Calculated properties

formula, space group, method, volume [Å³ per atom]
In6Te3SeS4, P1, DFT-PBEsol, 25.2
Ga4Al2PSb5, Cm, PET-OMAD-S (machine-learned potential), 27.3
Ag-Cu compound Ag3Cu, P4/mmm, DFT-PBEsol, 15.4
In2Cu2Hf2Se5S, Pm, DFT-r2SCAN, 24.0
Al5InSb6 (aluminum indium antimonide), P31m, PBEsol0, 29.4
Nb2GaB (niobium gallium boride), P63/mmc, DFT-PBEsol, 14.8
LuCuAl, P-62m, DFT-r2SCAN, 17.9
CaTlSbCl6, P312, DFT-PBEsol, 31.6